First-principles data

K2MgCl2I2 in I4/mmm / r²SCAN+D4 / hole mass (harmonic mean over directions): 1.113 m_e
Rb2AuI in Fm-3m / LDA (VWN) / hole mass (harmonic mean over directions): 0.777 m_e
MgCd2ZnTe4 in R3m / GAM / hole mass (harmonic mean over directions): 0.217 m_e / shear modulus (Hill average): 13.97 GPa / Young's modulus (Hill average): 36.33 GPa / elastic constant C11: 50.97 GPa / elastic constant C12: 20.93 GPa
InGa2AlO6 in P1 / r²SCAN+D3(BJ) (remark: doubtful) / hole mass (harmonic mean over directions): 2.430 m_e
BeCdGeS2O2 in C2 / HSE06 hybrid DFT / hole mass (harmonic mean over directions): 0.701 m_e / energy of mixing from BeCdGeO4 and BeCdGeS4 in the I-4 structure: 44.47 meV/atom
ordered AlSb0.625As0.375 in R3 / MS1 / hole mass (harmonic mean over directions): 0.130 m_e / energy of mixing from AlAs and AlSb in the Pa-3 structure: 30.14 meV/atom
Ba4N2FBr in R-3m / r²SCAN+SOC / hole mass (harmonic mean over directions): 2.592 m_e
Mg3CdO4 in P-6m2 / BEEF-vdW / hole mass (harmonic mean over directions): 1.066 m_e / shear modulus (Hill average): 41.91 GPa / Young's modulus (Hill average): 111.9 GPa / elastic constant C11: 156.0 GPa / elastic constant C12: 112.5 GPa
Fr2CuAgTiTe4 in C222 / mBEEF / hole mass (harmonic mean over directions): 0.628 m_e
Mg2Cd2BeSe5 in Imm2 / GGA-PBEsol / hole mass (harmonic mean over directions): 0.629 m_e / shear modulus (Hill average): 18.54 GPa / Young's modulus (Hill average): 49.78 GPa / Poisson's ratio (Hill average): 0.343 / longitudinal speed of sound in a polycrystal: 4.127 km/s
Ba4AsSe2Br in P2/m / GLLB-SC / hole mass (harmonic mean over directions): 0.596 m_e
chalcopyrite AgGaTe2 / r²SCAN+D3(BJ) / hole mass (harmonic mean over directions): 0.164 m_e
Sb4Se4ICl3 in Cm / rVV10 / hole mass (harmonic mean over directions): 0.494 m_e / shear modulus (Hill average): 11.85 GPa / Young's modulus (Hill average): 30.70 GPa / highest zone-centre vibration of the computed cell: 216.4 cm⁻¹ / energy of mixing from SbSeCl and SbSeI in the R-3m structure: 3.738 meV/atom / Poisson's ratio (Hill average): 0.296
NaGaIn2Cl6 in R-3 / EV93 (remark: doubtful) / hole mass (harmonic mean over directions): 1.474 m_e
Ca2PtSe in R-3m / GGA-PBEsol / hole mass (harmonic mean over directions): 0.234 m_e / shear modulus (Hill average): 27.50 GPa / Young's modulus (Hill average): 70.73 GPa / elastic constant C11: 88.20 GPa / elastic constant C12: 31.42 GPa
Zr3P2O3 in Cmcm / HSE06 hybrid DFT (remark: doubtful) / hole mass (harmonic mean over directions): 1.760 m_e